DFT results

Compound, Space group, Method, Formation energy from the elements [eV/atom]
HfZr3CN3, P4mm, PET-OMat-S (machine-learned potential), -1.62